Simulation summary

Calculations on BaLaTe₂ [P4/mmm, tetragonal] with r²SCAN yield a heat of formation of -1.90 eV per atom.
With LDA, we obtain for SiGeS4 [P21] (remark: doubtful: it includes the strain energy of another functional's geometry) a heat of formation of -0.56 eV per atom.
With HSE06, we obtain for SnI2 [R-3m] (remark: doubtful: it includes the strain energy of another functional's geometry) a heat of formation of -0.61 eV per atom. Experimentally, SnI2 (C2/m) has a formation enthalpy of -143.9 kJ/mol (298.15 K).
With SevenNet-l3i5 (machine-learned potential), we obtain for CdZn4S5 [R3m] a heat of formation of -0.76 eV per atom.